Formula & Case & Theory & Remark & Δz_max of the film's O beyond its outermost cations [Å] \\
\hline
shorted Hf0.5Zr0.5O2-based FeCAP (Pca21 phase, (111) orientation) with Ir(111) electrodes & 6 cation planes thick, ordered alloy, fcc Ir strained to fit the film, abrupt single-domain model, polarization counted from cubic fluorite, with 1/2 O removed and 1/2 N added for each outermost cation at its top interface, polarized toward the top interface, at the interface that the polarization points toward & r²SCAN+rVV10 & not checked against measurements & 0.48 \\